Computed values

compound & functional & result \\
\hline
aluminum (111) on a palladium ditelluride (0001) substrate & r2SCAN+rVV10 & W_sep 1.06 J m-2; shortest distance across the interface 2.72 Å; contact potential difference Φ(Al) − Φ(PdTe₂) -0.80 eV \\
4H-SiC (0001)–Mo₃S₄ interface & DFT (r2SCAN) & interfacial energy 2.00 J m-2 \\